Simulation summary

compound & system & theory & remark & result \\
\hline
gaseous AsOCl3 & name: trichlorooxoarsenic & G0W0@ωB97X-D3(BJ)//ωB97X-D3(BJ) & - & binding energy of occupied level 1 (counted from the highest, with levels of like energy grouped) 11.6 eV; binding energy of occupied level 2 (counted from the highest, with levels of like energy grouped) 12.6 eV; binding energy of occupied level 3 (counted from the highest, with levels of like energy grouped) 12.9 eV; binding energy of occupied level 4 (counted from the highest, with levels of like energy grouped) 13.1 eV; binding energy of occupied level 5 (counted from the highest, with levels of like energy grouped) 13.6 eV; binding energy of occupied level 6 (counted from the highest, with levels of like energy grouped) 15.0 eV \\
gaseous Zr(SH)2 & name: bis(sulfanyl)zirconium & G0W0@ωB97X-D3(BJ)//ωB97X-D3(BJ) & not checked against measurements; a ground state's spin is unsure & binding energy of occupied level 1 (counted from the highest, with levels of like energy grouped) 7.2 eV; binding energy of occupied level 2 (counted from the highest, with levels of like energy grouped) 7.4 eV; binding energy of occupied level 3 (counted from the highest, with levels of like energy grouped) 9.8 eV; binding energy of occupied level 4 (counted from the highest, with levels of like energy grouped) 10.1 eV; binding energy of occupied level 5 (counted from the highest, with levels of like energy grouped) 10.2 eV; binding energy of occupied level 6 (counted from the highest, with levels of like energy grouped) 11.1 eV \\
gaseous SnCl2(OH)2 & name: dichlorodihydroxotin & G0W0@ωB97X-D3(BJ)//ωB97X-D3(BJ) & - & binding energy of occupied level 1 (counted from the highest, with levels of like energy grouped) 12.4 eV \\
gaseous MoOCl(OiPr) & name: chloro(isopropoxo)oxomolybdenum & G0W0@ωB97X-D3(BJ)//ωB97X-D3(BJ) & not checked against measurements & binding energy of occupied level 1 (counted from the highest, with levels of like energy grouped) 8.5 eV; binding energy of occupied level 2 (counted from the highest, with levels of like energy grouped) 9.1 eV; binding energy of occupied level 3 (counted from the highest, with levels of like energy grouped) 11.2 eV; binding energy of occupied level 4 (counted from the highest, with levels of like energy grouped) 11.2 eV; binding energy of occupied level 5 (counted from the highest, with levels of like energy grouped) 11.5 eV; binding energy of occupied level 6 (counted from the highest, with levels of like energy grouped) 11.5 eV \\
gaseous nBuOH & name: 1-butanol & G0W0@ωB97X-D3(BJ)//ωB97X-D3(BJ) & - & binding energy of occupied level 1 (counted from the highest, with levels of like energy grouped) 10.7 eV; binding energy of occupied level 2 (counted from the highest, with levels of like energy grouped) 11.8 eV; binding energy of occupied level 3 (counted from the highest, with levels of like energy grouped) 11.9 eV; binding energy of occupied level 4 (counted from the highest, with levels of like energy grouped) 12.2 eV; binding energy of occupied level 5 (counted from the highest, with levels of like energy grouped) 13.0 eV; binding energy of occupied level 6 (counted from the highest, with levels of like energy grouped) 13.5 eV \\
gaseous Si(allyl)H3 & name: (allyl)silane & G0W0@ωB97X-D3(BJ)//ωB97X-D3(BJ) & - & binding energy of occupied level 1 (counted from the highest, with levels of like energy grouped) 9.6 eV; binding energy of occupied level 2 (counted from the highest, with levels of like energy grouped) 12.3 eV; binding energy of occupied level 3 (counted from the highest, with levels of like energy grouped) 12.3 eV; binding energy of occupied level 4 (counted from the highest, with levels of like energy grouped) 12.3 eV; binding energy of occupied level 5 (counted from the highest, with levels of like energy grouped) 13.0 eV; binding energy of occupied level 6 (counted from the highest, with levels of like energy grouped) 14.0 eV \\
gaseous Sn(hmds)(OH) & name: (bis(trimethylsilyl)amido)(hydroxo)tin & G0W0@ωB97X-D3(BJ)//ωB97X-D3(BJ) & - & binding energy of occupied level 1 (counted from the highest, with levels of like energy grouped) 8.8 eV \\
gaseous ZnCl(NSi2H6) & name: chloro(disilylamido)zinc & G0W0@ωB97X-D3(BJ)//ωB97X-D3(BJ) & - & binding energy of occupied level 1 (counted from the highest, with levels of like energy grouped) 10.1 eV \\
gaseous AsH2(NiPr2) & name: (diisopropylamino)arsine & G0W0@ωB97X-D3(BJ)//ωB97X-D3(BJ) & - & binding energy of occupied level 1 (counted from the highest, with levels of like energy grouped) 8.2 eV; binding energy of occupied level 2 (counted from the highest, with levels of like energy grouped) 9.5 eV; binding energy of occupied level 3 (counted from the highest, with levels of like energy grouped) 11.6 eV; binding energy of occupied level 4 (counted from the highest, with levels of like energy grouped) 12.0 eV; binding energy of occupied level 5 (counted from the highest, with levels of like energy grouped) 12.4 eV; binding energy of occupied level 6 (counted from the highest, with levels of like energy grouped) 12.8 eV \\
gaseous Ga(MeCp) & name: (methylcyclopentadienyl)gallium & G0W0@ωB97X-D3(BJ)//ωB97X-D3(BJ) & - & binding energy of occupied level 1 (counted from the highest, with levels of like energy grouped) 8.5 eV \\
gaseous CBr2I2 & name: dibromodiiodomethane & G0W0@ωB97X-D3(BJ)//ωB97X-D3(BJ) & - & binding energy of occupied level 1 (counted from the highest, with levels of like energy grouped) 9.5 eV; binding energy of occupied level 2 (counted from the highest, with levels of like energy grouped) 9.7 eV; binding energy of occupied level 3 (counted from the highest, with levels of like energy grouped) 9.9 eV; binding energy of occupied level 4 (counted from the highest, with levels of like energy grouped) 10.5 eV; binding energy of occupied level 5 (counted from the highest, with levels of like energy grouped) 10.6 eV; binding energy of occupied level 6 (counted from the highest, with levels of like energy grouped) 10.8 eV \\
gaseous FeOBr2 & name: dibromooxoiron & G0W0@ωB97X-D3(BJ)//ωB97X-D3(BJ) & not checked against measurements & binding energy of occupied level 1 (counted from the highest, with levels of like energy grouped) 10.7 eV; binding energy of occupied level 2 (counted from the highest, with levels of like energy grouped) 10.8 eV; binding energy of occupied level 3 (counted from the highest, with levels of like energy grouped) 11.0 eV; binding energy of occupied level 4 (counted from the highest, with levels of like energy grouped) 11.1 eV; binding energy of occupied level 5 (counted from the highest, with levels of like energy grouped) 11.3 eV; binding energy of occupied level 6 (counted from the highest, with levels of like energy grouped) 11.4 eV \\
gaseous Mo(NH2)3 & name: triamidomolybdenum & G0W0@ωB97X-D3(BJ)//ωB97X-D3(BJ) & not checked against measurements & binding energy of occupied level 1 (counted from the highest, with levels of like energy grouped) 8.1 eV; binding energy of occupied level 2 (counted from the highest, with levels of like energy grouped) 8.2 eV; binding energy of occupied level 3 (counted from the highest, with levels of like energy grouped) 8.6 eV; binding energy of occupied level 4 (counted from the highest, with levels of like energy grouped) 9.7 eV; binding energy of occupied level 5 (counted from the highest, with levels of like energy grouped) 12.7 eV; binding energy of occupied level 6 (counted from the highest, with levels of like energy grouped) 13.0 eV \\
gaseous Sb(vinyl)3 & name: trivinylantimony & G0W0@ωB97X-D3(BJ)//ωB97X-D3(BJ) & - & binding energy of occupied level 1 (counted from the highest, with levels of like energy grouped) 8.7 eV \\
gaseous RuMeF3 & name: trifluoro(methyl)ruthenium & G0W0@ωB97X-D3(BJ)//ωB97X-D3(BJ) & not checked against measurements; a ground state's spin is unsure & binding energy of occupied level 1 (counted from the highest, with levels of like energy grouped) 10.3 eV; binding energy of occupied level 2 (counted from the highest, with levels of like energy grouped) 10.9 eV; binding energy of occupied level 3 (counted from the highest, with levels of like energy grouped) 11.2 eV; binding energy of occupied level 4 (counted from the highest, with levels of like energy grouped) 11.4 eV; binding energy of occupied level 5 (counted from the highest, with levels of like energy grouped) 12.6 eV; binding energy of occupied level 6 (counted from the highest, with levels of like energy grouped) 12.8 eV \\
gaseous AlHFCl & name: chlorofluorohydridoaluminium & G0W0@ωB97X-D3(BJ)//ωB97X-D3(BJ) & - & binding energy of occupied level 1 (counted from the highest, with levels of like energy grouped) 12.4 eV \\
gaseous InHEt & name: ethylhydridoindium & G0W0@ωB97X-D3(BJ)//ωB97X-D3(BJ) & not checked against measurements & binding energy of occupied level 1 (counted from the highest, with levels of like energy grouped) 7.2 eV; binding energy of occupied level 2 (counted from the highest, with levels of like energy grouped) 9.1 eV; binding energy of occupied level 3 (counted from the highest, with levels of like energy grouped) 9.7 eV; binding energy of occupied level 4 (counted from the highest, with levels of like energy grouped) 12.4 eV; binding energy of occupied level 5 (counted from the highest, with levels of like energy grouped) 12.6 eV; binding energy of occupied level 6 (counted from the highest, with levels of like energy grouped) 13.1 eV \\
gaseous BCl2(NMe3) & name: dichloro(trimethylamine)boron & G0W0@ωB97X-D3(BJ)//ωB97X-D3(BJ) & not checked against measurements & binding energy of occupied level 1 (counted from the highest, with levels of like energy grouped) 6.5 eV; binding energy of occupied level 2 (counted from the highest, with levels of like energy grouped) 10.5 eV; binding energy of occupied level 3 (counted from the highest, with levels of like energy grouped) 10.9 eV; binding energy of occupied level 4 (counted from the highest, with levels of like energy grouped) 11.2 eV; binding energy of occupied level 5 (counted from the highest, with levels of like energy grouped) 11.6 eV; binding energy of occupied level 6 (counted from the highest, with levels of like energy grouped) 12.1 eV \\
gaseous Se(CF3)2 & name: bis(trifluoromethyl)selenium & G0W0@ωB97X-D3(BJ)//ωB97X-D3(BJ) & - & binding energy of occupied level 1 (counted from the highest, with levels of like energy grouped) 10.6 eV; binding energy of occupied level 2 (counted from the highest, with levels of like energy grouped) 13.0 eV; binding energy of occupied level 3 (counted from the highest, with levels of like energy grouped) 13.6 eV; binding energy of occupied level 4 (counted from the highest, with levels of like energy grouped) 15.8 eV; binding energy of occupied level 5 (counted from the highest, with levels of like energy grouped) 16.3 eV; binding energy of occupied level 6 (counted from the highest, with levels of like energy grouped) 16.6 eV \\
gaseous AlI & name: aluminium monoiodide & G0W0@ωB97X-D3(BJ)//ωB97X-D3(BJ) & - & binding energy of occupied level 1 (counted from the highest, with levels of like energy grouped) 8.8 eV \\
gaseous CuCp & name: (cyclopentadienyl)copper & G0W0@ωB97X-D3(BJ)//ωB97X-D3(BJ) & not checked against measurements & binding energy of occupied level 1 (counted from the highest, with levels of like energy grouped) 7.6 eV; binding energy of occupied level 2 (counted from the highest, with levels of like energy grouped) 10.0 eV; binding energy of occupied level 3 (counted from the highest, with levels of like energy grouped) 10.5 eV; binding energy of occupied level 4 (counted from the highest, with levels of like energy grouped) 12.7 eV; binding energy of occupied level 5 (counted from the highest, with levels of like energy grouped) 13.0 eV; binding energy of occupied level 6 (counted from the highest, with levels of like energy grouped) 13.5 eV \\
gaseous BF(OH2) & name: aquafluoroboron & G0W0@ωB97X-D3(BJ)//ωB97X-D3(BJ) & - & binding energy of occupied level 1 (counted from the highest, with levels of like energy grouped) 10.6 eV; binding energy of occupied level 2 (counted from the highest, with levels of like energy grouped) 12.8 eV; binding energy of occupied level 3 (counted from the highest, with levels of like energy grouped) 14.8 eV; binding energy of occupied level 4 (counted from the highest, with levels of like energy grouped) 18.1 eV; binding energy of occupied level 5 (counted from the highest, with levels of like energy grouped) 19.0 eV \\
gaseous SiFBr3 & name: tribromofluorosilane & G0W0@ωB97X-D3(BJ)//ωB97X-D3(BJ) & - & binding energy of occupied level 1 (counted from the highest, with levels of like energy grouped) 11.1 eV; binding energy of occupied level 2 (counted from the highest, with levels of like energy grouped) 11.4 eV; binding energy of occupied level 3 (counted from the highest, with levels of like energy grouped) 12.0 eV; binding energy of occupied level 4 (counted from the highest, with levels of like energy grouped) 12.4 eV; binding energy of occupied level 5 (counted from the highest, with levels of like energy grouped) 13.7 eV; binding energy of occupied level 6 (counted from the highest, with levels of like energy grouped) 16.2 eV \\
gaseous SiH2(OH) & name: dihydrido(hydroxo)silicon & G0W0@ωB97X-D3(BJ)//ωB97X-D3(BJ) & not checked against measurements & binding energy of occupied level 1 (counted from the highest, with levels of like energy grouped) 8.5 eV; binding energy of occupied level 2 (counted from the highest, with levels of like energy grouped) 12.1 eV; binding energy of occupied level 3 (counted from the highest, with levels of like energy grouped) 12.5 eV; binding energy of occupied level 4 (counted from the highest, with levels of like energy grouped) 13.0 eV; binding energy of occupied level 5 (counted from the highest, with levels of like energy grouped) 13.6 eV; binding energy of occupied level 6 (counted from the highest, with levels of like energy grouped) 13.9 eV \\
gaseous Bi(OMe)2 & name: dimethoxobismuth & G0W0@ωB97X-D3(BJ)//ωB97X-D3(BJ) & not checked against measurements & binding energy of occupied level 1 (counted from the highest, with levels of like energy grouped) 7.7 eV; binding energy of occupied level 2 (counted from the highest, with levels of like energy grouped) 9.8 eV; binding energy of occupied level 3 (counted from the highest, with levels of like energy grouped) 10.1 eV; binding energy of occupied level 4 (counted from the highest, with levels of like energy grouped) 10.7 eV; binding energy of occupied level 5 (counted from the highest, with levels of like energy grouped) 10.7 eV; binding energy of occupied level 6 (counted from the highest, with levels of like energy grouped) 10.9 eV \\